Computed values

| crystal | symmetry | expt. | method | remark | formation enthalpy [eV per atom] |
|---|---|---|---|---|---|
| intermetallic BaCa2Mg2Sn2 | R-3m, #166 | - | GGA-PBEsol | - | -0.50 |
| TaWMo2P4 (tantalum tungsten molybdenum phosphide) | P3m1, #156 | - | HSE | doubtful: it includes the strain energy of another functional's geometry | -0.74 |
| MgZn3Ge2Si2O12 | P1, #1 | - | r²SCAN | - | -2.28 |
| Sc3ZnC (scandium zinc carbide) | Cmcm, #63 | - | r²SCAN | - | -0.50 |
| intermetallic RuCo2Cu | I-4m2, #119 | - | rMS-RPBEl | doubtful: it includes the strain energy of another functional's geometry | 0.18 |
| Ba4SSe3 | R-3m, #166 | - | r²SCAN+D4 | - | -2.41 |
| Y6SiC2I6 | C2/m | - | SevenNet-l3i5 (machine-learned potential) | doubtful: it includes the strain energy of another functional's geometry | -1.11 |
| intermetallic ScTi3 | Cmcm, #63 | - | TM | doubtful: it includes the strain energy of another functional's geometry | 0.06 |
| Ba3MnSb2O6 | P-3m1, #164 | - | GGA-PBEsol | - | -1.97 |
| SnS (tin(II) sulfide) | P4/nmm, #129 | SnS (Pnma): formation enthalpy -100 kJ/mol (298 K) | r²SCAN-L | doubtful: it relaxed to a cell whose proportions differ from the given one's by over 8% | -0.48 |
| Sc5SiTe5 | C2/m, #12 | - | r²SCAN | - | -1.32 |
| Cd3In2O6 (cadmium indium oxide) | R3m, #160 | - | optB86b-vdW | doubtful: it includes the strain energy of another functional's geometry | -1.37 |